{"formula": "RbTeF6", "sg": "#166", "xc": "r²SCAN", "ΔE_hull [meV atom⁻¹]": 66, "atomisation energy per atom [eV per atom]": 3.43, "calculated density [g cm⁻³]": 3.92, "formation energy per atom including spin-orbit coupling [eV per atom]": -2.378}
{"formula": "Y2PtSn", "sg": "#11", "xc": "r²SCAN", "electric field gradient (EFG) V_zz at platinum nuclei [×10²¹ V/m²]": 35.0, "platinum electric field gradient (EFG) asymmetry parameter": 0.20}
{"formula": "CdPSe3 on BiTeBr", "xc": "r2SCAN+rVV10 with HSE06 band edges", "remark": "this method failed a lab check: barrier for holes", "E_v(BiTeBr) - E_v(CdPSe3) [eV]": -0.684}
{"formula": "8H-zinc monosulfide", "xc": "r²SCAN", "Fröhlich polaron coupling constant for holes": 1.13, "E_b (hole polaron) [meV]": 49, "hole polaron effective mass [m₀]": 1.4}
{"formula": "Fe3Ni2Pt4", "sg": "#12", "xc": "r2SCAN with spin–orbit coupling", "magnetocrystalline anisotropy coefficient [MJ/m³]": 2.43, "magnetic anisotropy ΔE [meV per magnetic atom]": 0.37, "μ₀H_a [T]": 5.0, "hardness parameter κ": 1.43, "theoretical limit of the magnetic energy product (BH)_max [kJ/m³]": 296}
{"formula": "non-crystalline aluminum-oxygen (40 at.% Al and 60 at.% O)", "case": "substitutional chromium impurity at the aluminum site", "xc": "HSE", "remark": "this method failed its lab check; a learned potential made the glass", "std. dev. of the +2/+1 charge transition level (above VBM, over sites) [eV]": 0.18, "std. dev. of the +1/0 charge transition level (above VBM, over sites) [eV]": 0.44, "std. dev. of the 0/-1 charge transition level (above VBM, over sites) [eV]": 0.59}
{"formula": "Mo2FePt", "sg": "#47", "xc": "r²SCAN", "antiferromagnetic transition temperature [K]": 274, "magnetic transition temperature from mean-field theory (MFT) [K]": 391, "Curie–Weiss θ [K]": -462, "magnon bandwidth W [meV]": 167, "fastest spin-wave speed [km s⁻¹]": 58}
{"formula": "Ca2AgAu", "sg": "#38", "case": "197Au Mössbauer spectrum", "xc": "r²SCAN", "nuclear quadrupole splitting of Au [mm/s]": 1.48, "electric field gradient (EFG) V_zz at gold nuclei [×10²¹ V/m²]": 13.5, "gold electric field gradient (EFG) asymmetry parameter": 0.49}
{"formula": "Ca2Ir2Si", "sg": "C2/c", "xc": "r²SCAN", "electric field gradient (EFG) V_zz at iridium nuclei [×10²¹ V/m²]": -35.9, "iridium electric field gradient (EFG) asymmetry parameter": 0.51}
{"formula": "Ag3SbS4", "sg": "#31", "xc": "HSE06 with spin–orbit coupling", "Seebeck tensor component S_aa at 600 K without doping [uV/K]": -579, "Seebeck coefficient S_b of the undoped material at 600 K [uV/K]": -825, "Seebeck coefficient S_c of the undoped material at 600 K [uV/K]": -790}
{"formula": "Ba2InNbO6", "sg": "Fm-3m", "case": "W on Nb's site, in the growth that favours it most", "xc": "r2SCAN with HSE06 band edges", "E_form at the VBM (q = +1) [eV]": -3.40, "E_form at the VBM (q = 0) [eV]": 0.74, "E_form at the VBM (q = -1) [eV]": 5.33}
{"formula": "SrAl2Te4", "sg": "#97", "xc": "r2SCAN+rVV10", "rms vibrational amplitude of strontium along a single axis at T = 0 K [Å]": 0.051, "rms vibrational amplitude of aluminum along a single axis at T = 0 K [Å]": 0.055, "rms vibrational amplitude of tellurium along a single axis at T = 0 K [Å]": 0.042}
{"formula": "CrRu6Ir2", "sg": "#12", "case": "193Ir Mössbauer spectrum", "xc": "r²SCAN", "nuclear quadrupole splitting of Ir [mm/s]": -0.59, "electric field gradient (EFG) V_zz at iridium nuclei [×10²¹ V/m²]": -3.44, "iridium electric field gradient (EFG) asymmetry parameter": 0.86}
{"formula": "ScSnSe3", "sg": "#36", "case": "hole-type charge carriers", "xc": "r2SCAN with spin–orbit coupling", "remark": "The undoped crystal's own electrons and holes change the coefficient by 10 μV/K or more up to 10²¹ per cm³ at 300 K, up to 10²¹ at 600 K and up to 10²¹ at 900 K, and the second set's often at heavier doping and lower temperature too. Those values, of which some even have their sign reversed, hang on the overlap, and on giving electrons and holes the same relaxation time. r2SCAN can close a real gap. HSE06 gives these bands no gap", "S at carrier concentration 1e+20 cm⁻³ and T = 300 K [uV/K]": 2}
{"formula": "La2AuO4", "sg": "#64", "case": "197Au Mössbauer spectrum", "xc": "r²SCAN", "nuclear quadrupole splitting of Au [mm/s]": 3.37, "electric field gradient (EFG) V_zz at gold nuclei [×10²¹ V/m²]": 31.8, "gold electric field gradient (EFG) asymmetry parameter": 0.01}
{"formula": "Mg3PdAu", "sg": "#63", "xc": "r²SCAN", "electric field gradient (EFG) V_zz at gold nuclei [×10²¹ V/m²]": -4.70, "gold electric field gradient (EFG) asymmetry parameter": 0.06}